First-principles data

compound & symmetry & system & functional & remark & threshold defect concentration (lowering the lattice thermal conductivity at 300 K by 10%) [cm⁻³] & threshold defect concentration (lowering the lattice thermal conductivity at 300 K by 50%) [cm⁻³] \\
\hline
4H-SiC & No. 186 & zinc substitutional on silicon, 4H polytype, Si(h) site, q = -1, 1 unpaired electron, no phonon-carrier scattering, directionally averaged & r2SCAN + T-matrix and Boltzmann transport & this method missed its lab check on dopants that give free carriers; the defect's scattering is probably a little low; leaves out scattering by the defect's spin or reorientation; rough, as its electronic state depends on the k-points & 2.5e+18 & 5.9e+19 \\